Calculated properties

Within r2SCAN meta-GGA, Al on Ga's site next to interstitial N in wurtzite GaN in P63mc (charge +1, Cs symmetry, local vibrational mode: the 6th highest of 6, in a phonon gap) is found to have a share of the mode's kinetic energy (on the defect's Al) of 0.44, a share of the mode's kinetic energy (on an N 1.85 Å from the defect's Al) of 0.09, a share of the mode's kinetic energy (on a nearby Ga, the higher in share of 2 such) of 0.07, a share of the mode's kinetic energy (on a nearby Ga, the lower in share of 2 such) of 0.06, a share of the mode's kinetic energy (on an N 1.86 Å from the defect's Al, the higher in share of 2 such) of 0.04 and a share of the mode's kinetic energy (on an N 1.86 Å from the defect's Al, the lower in share of 2 such) of 0.03.
Within r2SCAN meta-GGA, O on P's site next to Si on In's site in zinc-blende InP in F-43m (charge 0, Cs symmetry, local vibrational mode: the 5th highest of 8, mostly of atoms other than the defect's O and Si, in a phonon gap) is found to have a share of the mode's kinetic energy (on a P 2.40 Å from the defect's Si) of 0.24, a share of the mode's kinetic energy (on a P 2.30 Å from the defect's Si, the higher in share of 2 such) of 0.08, a share of the mode's kinetic energy (on a nearby P) of 0.08, a share of the mode's kinetic energy (on the defect's O) of 0.05, a share of the mode's kinetic energy (on a P 2.30 Å from the defect's Si, the lower in share of 2 such) of 0.03 and a share of the mode's kinetic energy (on the defect's Si) of 0.03.
Within r2SCAN meta-GGA, the (C_Si–V_Si) defect complex in zinc-blende carborundum (3C polytype, charge -1, Cs symmetry, local vibrational mode: the 3rd highest of 3, mostly of atoms other than the defect's C, in a phonon gap) is found to have a share of the mode's kinetic energy (on a C 1.69 Å from the defect's C, the highest in share of 3 such) of 0.56, a share of the mode's kinetic energy (on the defect's C) of 0.08, a share of the mode's kinetic energy (on a C 1.69 Å from the defect's C, the 2nd highest in share of 3 such) of 0.05 and a share of the mode's kinetic energy (on a C 1.69 Å from the defect's C, the 3rd highest in share of 3 such) of 0.04.